Calculations on orthorhombic Hf7N4Ti [Imm2, orthorhombic] with r²SCAN yield an average distance from Hf to its 3 nearest neighbors of 2.228 Å.